First-principles data

LDA gives BaTiO3 (perovskite, 8 f.u. cell, 2 Na in place of Ba, 2 Ta in place of Ti) (single SQS, zero stress, space group Cm, pseudocubic a ≤ b ≤ c) (remark: not checked against measurements; includes local shifts around the defects) a mean Ti polar displacement along the a axis of 0.060 Å, an average Ti polar off-centering along b of 0.060 Å and a c component of the average Ti polar displacement of 0.132 Å. RPBE on rescaled r²SCAN geometries gives B_i diffusion in Ni2Al3 (space group P-3m1) (host Ni pushed off its site and replaced by B in the relaxed initial state) (remark: not checked against measurements; the lowest interstitial has a host atom off its site, which may take a high barrier to reach; in the undisturbed crystal it would dissolve less, bind to vacancies more strongly and perhaps move faster; reaching this path from the most stable site may cost more) a classical (001) in-plane migration barrier (no ZPE) of 0.66 eV and a ZPE-corrected (001) in-plane migration barrier (ZPE from r2SCAN) of 0.66 eV. HSE06 predicts that Ge on Al's site next to Zn on Al's site in wurtzite AlN (space group P63mc) (charge -1, spin 1/2, about C1 symmetry, nucleus: Al with 4 N at 1.89 to 1.90 Å, 5.21 Å from the atom with the most spin) (remark: this charge is never the stable one) has an aluminum-27 nuclear quadrupole coupling eQV_zz/h of 1.94 MHz, a quadrupole asymmetry parameter of 0.18, a net spin within the atom's Voronoi cell of 0.004 electrons, a net s-electron spin within the atom's projector augmented-wave sphere of 0.001 electrons and a spin-up minus spin-down p occupation in the atom's PAW sphere of 0.001 electrons. r2SCAN gives one additional He atom incorporated in an amorphous Ru50Ta50 matrix (in one cell, at the highest saddle of the easiest endless path, with nearby atoms Ta 1.81, Ta 2.08, Ru 2.27 Å away) (remark: a learned potential made the glass) a Bader charge Q_B of helium of -0.15 e, an approx. partial volume V_He of 6.6 Å³ and a greatest distance moved by a host atom (one of the tantalum atoms) of 0.53 Å. LAK ΔSCF on r²SCAN geometries predicts that an In atom (with a share of the trapped electrons; neighbours O at 2.10, 2.13, 2.17 and 2.24 Å; nearest metal In at 2.99 Å; 2.02 Å from the defect) at an O vacancy (charge 0; the missing O was bonded to 3 In; nearest metals In at 1.7 Å, In at 2.0 Å, In at 2.2 Å, In at 3.2 Å and In at 3.3 Å) in amorphous oxide of In and Ga in the atomic ratio 2:1 (remark: not checked against measurements; a learned potential made the glass) has a XPS chemical shift ΔE_b of the In 3d level relative to its mean in the defect-free film of 0.00 eV. rev-vdW-DF2 gives the reaction Si3H8* → SiH3SiH2* + SiH3* on Si-terminated IrSi(011) (axes b < a < c) precovered with 7.6 Si per nm² (1.57 nm² cell) (remark: this method missed its lab check on clean surfaces' barriers) an activation barrier relative to the adsorbed reactant of 0.67 eV, a reverse activation energy relative to the separately adsorbed products of 1.78 eV and a saddle-point energy with respect to the gaseous reactant of 0.07 eV. r²SCAN-D4//ωB97X-D3(BJ) predicts that the gas-phase ligand exchange Si(CH3)4 + SiH3N(CH3)2 → Si(CH3)3(N(CH3)2) + SiH3CH3 (remark: not checked against measurements) has a 298 K activation enthalpy for the singlet channel measured from the separated-reactant asymptote of 209.2 kJ/mol. optB86b-vdW predicts that an antiparallel bilayer of H-WTe2 on SnS2 sliding from AbC AcA to AbC BaB stacking (anion positions in capital letters, lowest plane first, strained to remove the lattice mismatch) (remark: not checked against measurements) has a lattice constant of 3.591 Å. LDA gives layered hexagonal (held flat) GaN with Li on 12.5% of the cation sites and Ti on 25% of the cation sites (stress-free, one quasi-random Ga30Ti12Li6N48 cell) (remark: not checked against measurements) a ΔE relative to wurtzite of 152.4 meV per formula unit. r²SCAN+rVV10 predicts that single Pb atom on freestanding GaSe monolayer with one Se vacancy in the top Se layer (binding site reached from above the sheet) has a Bader effective charge of Pb, positive for electron loss of 0.21 e, a local magnetic moment on the Pb atom from Hirshfeld partitioning of 0.71 μ_B, a spin moment of the whole cell (N↑ − N↓) of 2 μ_B and a nearest-neighbor Pb–Ga distance of 2.89 Å. HSE06-D3(BJ) on r²SCAN+rVV10 geometries predicts that a bilayer of WSiGeN4 (N-Si-N-W-N-Ge-N from the bottom) in AbBcBbA AbBcBbA stacking (stacking written from the bottom layer up, anion sites capitalized) (remark: not checked against measurements; sensitive to the layer spacing, which this method didn't relax) has a relative stacking energy (reference: AbBcBbA BcCaCcB) of 95.05 meV per unit cell. DD-PBE0 on HSE06 geometries predicts that Pd on Zr's site in monoclinic ZrO2 (space group P21/c) (charge -3, spin 1/2, about C1 symmetry, nucleus: Zr with 7 O at 2.06 to 2.32 Å, 2.93 Å from the atom with the most spin) has a net spin within the atom's Voronoi cell of -0.004 electrons. PBEsol on r²SCAN+rVV10 geometries predicts that a freestanding Hf0.5Zr0.5O2 membrane with (101) faces and 8 cation layers, derived from the polar oIII polymorph (Pca2_1) (P_s along c, interleaved Hf and Zr atomic layers, each surface carrying 3 H2O and the positive one donating 1 H⁺ to the negative one, counts per 37 Å² cell) (remark: not checked against measurements) has an energy measured from the monoclinic (P21/c) bulk and a reservoir of free H2O at 0 K of -0.4 meV per cation. r²SCAN with HSE06 band edges predicts that Rh at the Ce position in ceria (CeO2) (using elemental reference phases for the atomic chemical potentials) (remark: not checked against measurements) has a midgap formation energy of 11.31 eV and a stable charge state q at midgap E_F of 0.00 e. PBE0-D3(BJ)//ωB97X-D3(BJ) gives the gas-phase abstraction Ti(CH3CH(CH3)O)4 + H → Ti(CH3CH(CH3)O)3(CH3C(CH3)O) + H2 (remark: the same calculation in ωB97M-V missed its lab check on activation energies) a doublet TS enthalpy relative to isolated reactants (T = 298 K) of -6.4 kJ/mol. transition-state theory on HSE06-D3(BJ)//r²SCAN+rVV10 predicts that the reaction O-H* + GeCl4 → O-GeCl3* + HCl (first ligand exchange) on hydroxylated α-Al2O3(0001), with 15.3 bridging OH per nm² (1.37 nm² cell) (remark: r2SCAN+rVV10 missed its lab check on barriers) has a log10 k for the surface reaction of the adsorbed reactant (k in s⁻¹, 300 °C) of 7.2 and a log10 k for the surface reaction of the adsorbed reactant (k in s⁻¹, 400 °C) of 7.9. B3LYP-D4/C-PCM predicts that the aqueous-phase HCl attack that cleaves the Ti–O bond of the Ti-silicate model cluster Ti(OSiH3)2(OH)-OSiH3 (3 additional explicit water molecules, 1 M preassociated etchant, incoming ligand binds to the metal first) (remark: this method missed its lab check; the metal has fewer neighbors than in many solids, so may react far more easily than its film; the metal may hold too few waters; ωB97M-V's barriers on metals are below measured ones; forms with a further bridge, which can be much lower, were left out) has a Gibbs free energy rise ΔG (25 °C, between the two barrier-defining points of ωB97M-V) of 44.6 kJ/mol. HSE06 predicts that a defect pair of Cu at the Zn position and S at the O position in wurtzite ZnO (charge-state-specific ground-state geometry) (remark: its two charges lie on unlike sites or axes; a charge isn't stable at this strain; not checked against measurements) has a thermodynamic transition level ε(+2/+1) relative to the valence band maximum at a hydrostatic volumetric strain of +1.5% of 0.611 eV, a thermodynamic transition level ε(+2/+1) relative to the valence band maximum under -2% biaxial strain in the (001) plane of 0.461 eV, a thermodynamic transition level ε(+2/+1) relative to the valence band maximum under +2% biaxial strain in the (001) plane of 0.566 eV and a defect level E(+2/+1) − E_v in the most stable orientation, uniaxially stressed along [100] to -1% strain of 0.491 eV. r2SCAN predicts that InAs (F-43m) with Pb on 6.25% of the In sites (1.1×10²¹ cm⁻³) (periodic array of neutral dopants, at the undoped r2SCAN+rVV10 lattice, no spin-orbit coupling) (remark: not checked against measurements; the doped cell's gap is inverted; its carriers are neither clearly free nor bound) has an electron–dopant coupling strength (RMS matrix element × cell volume, Δk = 1.03 Å⁻¹, 1.19 eV from the CB edge) of 170 eV Å³. r2SCAN gives a defect pair of a substitutional C dopant and F in an interstitial position in diamond-cubic Ge (space group Fd-3m) (at the measured lattice, charge -1, C2v symmetry, local vibrational mode: the 3rd highest of 3) (remark: the cell may be too small) a harmonic wavenumber ν̃ of 493 cm⁻¹, a harmonic mode frequency ω (64-site supercell, Brillouin zone sampled at one point) of 475 cm⁻¹ and a vibrational frequency in the harmonic approximation with the defect's C labelled as ¹³C rather than ¹²C of 475 cm⁻¹. one-shot HSE06 on r²SCAN+rVV10 orbitals and geometries predicts that a freestanding ZrO2 membrane with (010) faces and 6 cation layers, derived from the polar oIII polymorph (Pca2_1) (polar c direction, nothing adsorbed, each 54 Å² 2×1 cell with 1 O vacancy and 2 Y in place of Zr, Y in the second cation plane from the top) (remark: the same calculation in r2SCAN+rVV10 missed its lab check; the doped film is only metastable; the doped film is only metastable with the dopants in the middle; includes a rearrangement of a face with the dopants in the middle) has a segregation energy of Y dopants from mid-film sites (negative if energetically favourable) of 0.180 eV per Y. ωB97M-V/SMD//B3LYP-D4 gives Si-H oxidation at an edge Si(OH)-H site of an H-terminated Si₁₀ cluster model of Si(100), by aqueous H2O2/HF (+3 explicit H2O, [preassociated etchant] = 1 M, stepwise oxidation) (remark: this method missed its lab check) a maximum Gibbs energy rise from the reactants or any minimum to a later transition state at 25 °C of 106.6 kJ/mol and a log10 of the reaction rate per bond in 1/s from the Eyring equation at 25 °C with the preassociated etchant complex at 1 M of -5.9. r²SCAN with semicore states gives an In atom (bonded to 5 O at 2.08 to 2.29 Å) in a-In–Ga–Zn–O with cation ratio In:Ga:Zn = 3:1:1 (pristine structure from quench run 6) (remark: such values missed their lab check, which had only other elements; a learned potential made the glass) a quadrupole coupling constant C_Q of ¹¹⁵In of -212 MHz. r²SCAN+rVV10 gives the band of the antisymmetric C-H stretch of CH3 bonded to N (the highest in wavenumber of 3 such; 2 modes per cell) at the reacting site after the step Hf(NMe2)4 → Hf(NMe2)3* + NMe2* on adsorbate-free GaN(10-10) (simulation cell of 1.0 nm²) (remark: the product may have lower forms) a harmonic wave number of the lowest-energy mode in the band of 3130 cm⁻¹ and a harmonic vibrational frequency of the band's highest mode of 3148 cm⁻¹. HSE06 ΔSCF on r²SCAN geometries predicts that a Ga atom (neighbours O at 1.82, 1.91, 1.94 and 2.03 Å; H at 1.62 Å; nearest metal Ga at 2.99 Å; 1.62 Å from the defect) at interstitial H (charge -1; as H on metal; nearest metals Ga at 1.6 Å, In at 2.0 Å, Ga at 2.7 Å, In at 2.7 Å and Ga at 3.3 Å) in amorphous oxide of In and Ga in the atomic ratio 1:1 (remark: not checked against measurements; a learned potential made the glass; usually not the lowest form at this charge; without the cell's charged background, about 0.2 eV higher per unit of positive charge) has a XPS chemical shift ΔE_b of the Ga 2p level relative to its mean in the defect-free film of -0.35 eV. r²SCAN+rVV10 gives the ligand transfer Cl* + H(Me2amd) → Me2amd* + HCl (Me2amd = N,N'-dimethylacetamidinate), which hands Me2amd to a top Hf atom (originally bonded to 4 O and 3 Cl) on Cl-terminated m-HfO2(-111) (9.2 Cl nm⁻²) (cell area 1.31 nm²) (remark: this method missed its lab check on barriers; a lower path may exist; a surface atom is also pulled from its site; includes the strain of a crowded layer; the saddle may be that of another motion) an activation energy from the adsorbed state of 2.40 eV and an E_TS − E_separated reactants of 1.93 eV. LAK on r²SCAN geometries predicts that an In atom (bonded to 5 O; 3.57 Å from the defect) at interstitial H (charge +1; as a hydroxyl; nearest metals Zn at 2.5 Å, In at 2.6 Å, In at 2.7 Å, In at 3.1 Å and Zn at 3.1 Å) in amorphous oxide of In and Zn in the atomic ratio 2:1 (remark: such values missed their lab check, which had only other elements; a learned potential made the glass; includes a lasting rearrangement of the glass) has a quadrupole coupling constant C_Q of ¹¹⁵In of 273 MHz. r²SCAN+rVV10 gives the removal of one surface atom as Nb(g) on O-adsorbed Nb(110) (θ = 9.8 O/nm², initially adsorbate-free surface) (cell area 0.92 nm²) (remark: not checked against measurements; an upper bound) a lowest-energy removal cost among the sites examined, any ligands taken off the surface of 6.56 eV. optB88-vdW//rev-vdW-DF2 predicts that the reaction Al(CH3CH(CH2)CH3)(hfac)* → Al(hfac)* + CH3CH(CH2)CH3* on Al/Cu-terminated η2-CuAl(001) (axes b < c < a) (hfac: hexafluoroacetylacetonate) (remark: this method puts whole depositions too far uphill) has a Δ_rE for separately adsorbed species of 0.63 eV. r²SCAN+rVV10 predicts that a gain peak (mostly the scissor of NH2 bonded to Ge) in the infrared difference spectrum (after less before, reacting groups only, field normal to the surface, 20 cm-1 line width) of the step NH3(g) → NH2* + H* (at neighbouring atoms of two dimers in one row (bare Ge and bare Ge)) on clean Si(001)-(2×1) surface (simulation cell of 2.4 nm²) (remark: not checked against measurements; the product may have lower forms) has an IR intensity gain per cell, expressed as a single line of equal peak height of 6.3 km/mol. r²SCAN+rVV10 gives monoclinic Hf0.25Zr0.75O2, space group P21/c, doped with gallium (6.25% of cation sites) and containing 1.56% compensating oxygen vacancies (stress-free, Zr23Hf7Ga2O63 SQS supercell, one configuration) an average Born effective charge of Ga of 3.50 e, an average Born effective charge of Zr of 5.23 e, an average Born effective charge of Hf of 5.19 e and an average Born effective charge of O of -2.60 e. r2SCAN gives potassium in place of an tungsten atom in amorphous W39Si23N38 (mean value over the sites sampled) (remark: not checked against measurements; a learned potential made the glass; some hops differ from the host atom's; only 2 sites gave a value; sites were chosen for an easy hop of the host's atom) a binding energy to a neighboring W vacancy (positive = attractive) of 0.18 eV.